Simulation summary

NbW3S4Se4 (Cm), isolated sheet, 1-layer / DFT-LDA / DOS near E_F (about ±0.2 eV) 0.367 states/eV per atom
TaSi2 (I4/mmm) / DFT (PBEsol) / DOS near E_F (about ±0.2 eV) 0.274 states/eV per atom / avg. Fermi velocity v_F 7.638 10⁵ m/s
Os (P6_3/mmc), (10-10) surface plane, 14.2 Å slab / r2SCAN meta-GGA / DOS near E_F (about ±0.2 eV) 0.921 states/eV per atom
SrAl2Si2 (P-3m1), (11-20) surface plane, 6.3 Å slab / PBE+D3 / DOS near E_F (about ±0.2 eV) 0.251 states/eV per atom
MoNiSi (F-43m), (110) surface plane, 7.9 Å slab / r2SCAN meta-GGA / DOS near E_F (about ±0.2 eV) 0.815 states/eV per atom / degree of spin polarisation around E_F 61.43 % / maximum atom-resolved spin moment 1.101 μ_B
NiZn, (110) film, about 8 Å thick, with Mn for the outermost Zn / DFT (PBE) / DOS near E_F (about ±0.2 eV) 0.582 states/eV per atom / degree of spin polarisation around E_F -19.65 % / maximum atom-resolved spin moment 3.818 μ_B
W2SeTe3 (Pm), isolated sheet, layer count 2 / optB88-vdW (remark: doubtful) / DOS near E_F (about ±0.2 eV) 0.156 states/eV per atom
WMo2 (P-3m1) / DFT-LDA / DOS near E_F (about ±0.2 eV) 0.578 states/eV per atom / avg. Fermi velocity v_F 7.430 10⁵ m/s
TiTaAl4 (Amm2), (010) surface plane, 7.8 Å slab / DFT (PBEsol) / DOS near E_F (about ±0.2 eV) 0.513 states/eV per atom
Ta2NbGe6 (C222), (001) surface, 6.8 Å film / DFT-LDA / DOS near E_F (about ±0.2 eV) 0.965 states/eV per atom
Hf2VS4Se2 (Cm) / PBE+D3(BJ) / DOS near E_F (about ±0.2 eV) 0.477 states/eV per atom / degree of spin polarisation around E_F 83.38 % / maximum atom-resolved spin moment 1.085 μ_B
NbW2 (Fmmm), (100) surface plane, 6.4 Å slab / r2SCAN meta-GGA / DOS near E_F (about ±0.2 eV) 1.107 states/eV per atom
Ti5CN4 (Immm), (010) surface plane, 4.3 Å slab / r2SCAN meta-GGA / DOS near E_F (about ±0.2 eV) 0.473 states/eV per atom
MgAl5 (C2/m), (010) surface, 4.4 Å film / r2SCAN meta-GGA (remark: doubtful) / DOS near E_F (about ±0.2 eV) 0.392 states/eV per atom
Ni2TlS2 (I4/mmm), (100) surface plane, 3.7 Å slab / r2SCAN meta-GGA / DOS near E_F (about ±0.2 eV) 0.637 states/eV per atom
SrCu2Ga (R-3m), (11-20) surface, 8.5 Å film / r2SCAN meta-GGA / DOS near E_F (about ±0.2 eV) 0.612 states/eV per atom
CoNiGeSi (Pmn2_1) / DFT (PBEsol) / DOS near E_F (about ±0.2 eV) 0.337 states/eV per atom
RhSi, (010) slab, approximately 9 Å thick, with Co on the outermost Rh sites / DFT-LDA / DOS near E_F (about ±0.2 eV) 0.438 states/eV per atom
Al3Ni (Pm-3m) / DFT (PBE) / DOS near E_F (about ±0.2 eV) 0.485 states/eV per atom / avg. Fermi velocity v_F 6.989 10⁵ m/s
Sr2Pt2Cd (Immm), (100) surface plane, 6.8 Å slab / DFT (PBE) (remark: doubtful) / DOS near E_F (about ±0.2 eV) 0.345 states/eV per atom
D019 NbCo3, (0001) surface plane, 8.3 Å slab / DFT (PBEsol) / DOS near E_F (about ±0.2 eV) 1.769 states/eV per atom
2H-TaS2 (P6_3/mmc), isolated sheet, layer count 2 / WC / DOS near E_F (about ±0.2 eV) 0.747 states/eV per atom
LaPt2GeSi (P4/nmm), (100) surface plane, 8.7 Å slab / PW91 / DOS near E_F (about ±0.2 eV) 0.364 states/eV per atom
Li5TlIn (R3m), (11-20) surface plane, 9.1 Å slab / WC (remark: doubtful) / DOS near E_F (about ±0.2 eV) 0.340 states/eV per atom
MnFeNi (I4mm), (100) surface plane, 3.6 Å slab / WC / DOS near E_F (about ±0.2 eV) 1.173 states/eV per atom / degree of spin polarisation around E_F -35.68 % / maximum atom-resolved spin moment 3.835 μ_B
MnFe (P4/mmm), (110) surface, 6.9 Å film / DFT (PBE) (remark: doubtful) / DOS near E_F (about ±0.2 eV) 1.786 states/eV per atom
TaReS2Te2 (Imm2), (110) surface, 15.3 Å film / DFT (PBE) / DOS near E_F (about ±0.2 eV) 0.450 states/eV per atom
fcc Pd, (111) surface plane, 11.4 Å slab / DFT (PBE) / DOS near E_F (about ±0.2 eV) 2.325 states/eV per atom
Ge2Si (I4/mmm), isolated sheet, layer count 2 / rev-vdW-DF2 (remark: doubtful) / DOS near E_F (about ±0.2 eV) 0.372 states/eV per atom
Ir2ZnSi2 (P-3m1), (0001) surface plane, 5.5 Å slab / rev-vdW-DF2 / DOS near E_F (about ±0.2 eV) 0.299 states/eV per atom
NiIrSi2 (Pmn21) / DFT-LDA / DOS near E_F (about ±0.2 eV) 0.180 states/eV per atom
CoNiGeSi3 (R3m), (11-20) surface plane, 5.8 Å slab / r²SCAN+SOC / DOS near E_F (about ±0.2 eV) 0.583 states/eV per atom